- surface decomposition of SiH2* to SiH* + H* on the Si termination of tetragonal-phase WSi2(112): rev-vdW-DF2 (remark: the barrier may be too low, as DFT didn't follow the whole path) Si–H distance in the transition state, breaking bond 2.01 Å, absolute value of the transition-state imaginary frequency, frozen slab 383 1/cm, total net Bader charge of the adsorbed species in the TS geometry -0.18 e, ΔZPE‡ (forward) -0.06 eV
- the reaction SiH2Cl2* → SiHCl2* + H* on W(110): rev-vdW-DF2 (remark: it probably has a faster way to split) Si–H distance in the transition state, breaking bond 2.00 Å, absolute value of the transition-state imaginary frequency, frozen slab 508 1/cm, total net Bader charge of the adsorbed species in the TS geometry -0.84 e, ΔZPE‡ (forward) -0.05 eV
- elementary step SiHCl3* → SiCl3* + H* at the Co/Si-terminated (100) surface of CoSi: rev-vdW-DF2 (remark: it probably has a faster way to split; an earlier saddle may be higher; further bonds break past the saddle) Si–H distance in the transition state, breaking bond 2.49 Å, absolute value of the transition-state imaginary frequency, frozen slab 29 1/cm, total net Bader charge of the adsorbed species in the TS geometry -0.68 e, ΔZPE‡ (forward) -0.07 eV
- elementary step Si2H6* + F* ⟶ SiH3SiH2* + HF* on F-precovered Mo(110) at 10.7 F per nm², 1.12 nm² surface supercell: rev-vdW-DF2 (remark: the layer has a lower arrangement that the search missed; the layer rearranges into a higher form than its reference, and a lower one may exist) Si–H distance in the transition state, breaking bond 2.02 Å, TS H···F distance (bond formation) 1.16 Å, absolute value of the transition-state imaginary frequency, frozen slab 792 1/cm, total net Bader charge of the adsorbed species in the TS geometry -0.39 e, ΔZPE‡ (forward) -0.08 eV
- elementary step SiHCl* → SiCl* + H* at the Si/Ti-terminated (0001) surface of Ti5Si3: rev-vdW-DF2 (remark: the program warned about an electronic state; the barrier may be too low, as DFT didn't follow the whole path) Si–H distance in the transition state, breaking bond 2.17 Å, absolute value of the transition-state imaginary frequency, frozen slab 70 1/cm, total net Bader charge of the adsorbed species in the TS geometry -1.29 e, ΔZPE‡ (forward) -0.04 eV
- surface reaction SiH3N(C(CH3)(NCH(CH3)2))(CH(CH3)2)(ads) → SiH2N(C(CH3)(NCH(CH3)2))(CH(CH3)2)(ads) + H(ads) on δ-Ni2Si(100) with Ni termination (lattice parameters b < a < c): rev-vdW-DF2 (remark: it probably has a faster way to split) Si–H distance in the transition state, breaking bond 2.13 Å, absolute value of the transition-state imaginary frequency, frozen slab 263 1/cm, total net Bader charge of the adsorbed species in the TS geometry -0.02 e
- SiHF(ads) → SiF(ads) + H(ads) on the Rh(111) surface: rev-vdW-DF2 (remark: the saddle is mainly another motion than the bond's breaking) Si–H distance in the transition state, breaking bond 1.51 Å, absolute value of the transition-state imaginary frequency, frozen slab 38 1/cm, total net Bader charge of the adsorbed species in the TS geometry 0.58 e, ΔZPE‡ (forward) -0.01 eV
- H–Si bond scission of SiH* to H* + Si* over the Si termination of tetragonal MoSi2(112): rev-vdW-DF2 (remark: the saddle is mainly another motion than the bond's breaking) Si–H distance in the transition state, breaking bond 1.57 Å, absolute value of the transition-state imaginary frequency, frozen slab 547 1/cm, total net Bader charge of the adsorbed species in the TS geometry -0.14 e, ΔZPE‡ (forward) -0.05 eV
- Si2H6* dissociation into SiH3SiH2* + H* on ScSi(010) (Sc/Si termination, c < a < b setting): rev-vdW-DF2 Si–H distance in the transition state, breaking bond 2.04 Å, absolute value of the transition-state imaginary frequency, frozen slab 324 1/cm, total net Bader charge of the adsorbed species in the TS geometry -1.28 e, ΔZPE‡ (forward) -0.06 eV
- elementary step SiH2* → SiH* + H* at the Ni/Si-terminated (111) surface of NiSi: rev-vdW-DF2 (remark: the saddle has no imaginary mode on a rigid slab; the surface itself rearranges) Si–H distance in the transition state, breaking bond 1.81 Å, total net Bader charge of the adsorbed species in the TS geometry -0.29 e, ΔZPE‡ (forward) -0.04 eV
- Si2H6* → SiH3SiH2* + H* on the Si-terminated NiSi2(111) surface: rev-vdW-DF2 Si–H distance in the transition state, breaking bond 1.73 Å, absolute value of the transition-state imaginary frequency, frozen slab 515 1/cm, total net Bader charge of the adsorbed species in the TS geometry -0.23 e, ΔZPE‡ (forward) -0.10 eV
- SiHCl2* → SiCl2* + H* on the Si-terminated CoSi2(111) surface: rev-vdW-DF2 Si–H distance in the transition state, breaking bond 2.43 Å, absolute value of the transition-state imaginary frequency, frozen slab 50 1/cm, total net Bader charge of the adsorbed species in the TS geometry -0.46 e, ΔZPE‡ (forward) -0.05 eV